Simulation summary

r²SCAN run on monoclinic AlNbO4 (aluminium niobate) (#13), (110) face finished: surface energy = 1.29 J m⁻²
r2SCAN+U run on orthorhombic Ni2CrO2(BO3) (#55), (001) face finished: surface energy = 1.50 J m⁻²
r²SCAN run on monoclinic RuGe2(10-1) surface (#12) finished: surface energy = 1.11 J m⁻²
r2SCAN+U run on wolframite-type manganese(II) tungstate(010) surface finished: surface energy = 0.53 J m⁻²
r²SCAN run on monoclinic CsSrSiO3(OH) (#4), (10-1) face finished: surface energy = 0.50 J m⁻²
r²SCAN run on orthorhombic YTa2N4(110) surface (#63) finished: surface energy = 1.71 J m⁻²
r2SCAN+rVV10 run on triclinic CuS2Br6(011) surface (#2) finished: surface energy = 0.19 J m⁻²
r²SCAN run on tetragonal BaPdGa6(111) surface (#123) finished: surface energy = 0.89 J m⁻²
r²SCAN run on orthorhombic ordered Sn0.25Si0.75O2(121) surface (#71) finished: surface energy = 1.21 J m⁻²
r²SCAN run on hexagonal U2Co3Si(10-13) surface (#194) finished: surface energy = 2.20 J m⁻²
r²SCAN run on tetragonal Sc4Ni3Al16(102) surface (#123), non-spin-polarized finished: surface energy = 1.50 J m⁻²
r²SCAN run on stannite Cu2CdSnS4 (I-42m), (001) surface (remark: may be polar) finished: surface energy = 1.02 J m⁻²
r²SCAN run on hexagonal LaGaBi2(30-31) surface (#191) finished: surface energy = 0.65 J m⁻²
r²SCAN run on tetragonal MgInGaO4(111) surface (#91) (remark: may be polar) finished: surface energy = 1.62 J m⁻²
r2SCAN+U run on Mg3WO6 (R-3), (11-20) surface finished: surface energy = 1.14 J m⁻²
r²SCAN run on WC-type vanadium mononitride(21-31) surface (#187) finished: surface energy = 3.51 J m⁻²
r2SCAN+rVV10 run on chalcopyrite magnesium silicon arsenide(102) surface finished: surface energy = 0.87 J m⁻²
r²SCAN run on RaSc2F8 (C2/m), (11-1) surface finished: surface energy = 0.31 J m⁻²
r²SCAN run on MnFe4Ga (P3m1), (12-32) surface finished: surface energy = 2.09 J m⁻²
r²SCAN run on orthorhombic NiGe (Pnma), (011) surface, no spin finished: surface energy = 1.32 J m⁻²
r²SCAN run on GaPO4 (C2221), (101) surface (remark: perhaps lowered by a distortion) finished: surface energy = 0.94 J m⁻²
r²SCAN run on γ-lithium aluminum oxide(100) surface finished: surface energy = 1.53 J m⁻²
r²SCAN run on hexagonal AcIr3Zn2(10-10) surface (#191) finished: surface energy = 1.76 J m⁻²
PBEsol run on orthorhombic tungsten phosphide(102) surface finished: surface energy = 2.27 J m⁻²